First-principles data

We ran ωB97M-V/SMD//B3LYP-D4 with no outer waters on [CeCl2(H2O)7]⁺ in aqueous solution (capped square antiprismatic, doublet) and found that its IAO-derived charge on the cerium atom is 1.32 e, its mean partial charge per chlorine ligand in the intrinsic atomic orbital basis is -0.67 e, its average intrinsic atomic orbital (IAO) charge per coordinated water molecule is 0.15 e, its q$_{IAO}$(most positive H) is 0.428 e and its unpaired spin population on the Ce atom is 1.01.
When aqueous [Ce(HPO4)(H2O)8]⁺ (tricapped trigonal prismatic, doublet, ligand bound by 1 phosphoryl O, protonated at phosphoryl O; ligand, in any protonation state: phosphate) is calculated with ωB97M-V/SMD//B3LYP-D4 with no outer waters, the IAO-derived charge on the cerium atom is 1.44 e, the Σq_IAO over the HPO$_4$ ligand is -1.45 e, the average intrinsic atomic orbital (IAO) charge per coordinated water molecule is 0.13 e, the q$_{IAO}$(most positive H) is 0.427 e and the unpaired spin population on the Ce atom is 1.01.